Compound & Functional & Electron barrier from the first layer into the second [eV] & Theoretical first layer's gap [eV] & Theoretical second layer's gap [eV] \\
\hline
β-Al0.5Ga1.5O3/β-Al1.5Ga0.5O3 heterostructure (substrate: β-Al0.5Ga1.5O3(001)) & a dielectric-dependent hybrid + spin-orbit coupling & 0.936 & 5.55 & 6.75 \\